1. Pt2SSe3, sheet: DFT-r2SCAN (remark: doubtful) ionisation energy 6.2 eV
2. SnGeSe2 in Pmc21, sheet, 3 layers: HSEsol (remark: doubtful) ionisation energy 5.3 eV
3. 2H-SiC in P63mc, (10-10) surface, 13.4 Å film, hydrogen-capped: DFT-r2SCAN ionisation energy 5.1 eV
4. molybdomenite (lead selenite), 2D form, 1-layer: r²SCAN+rVV10 ionisation energy 6.2 eV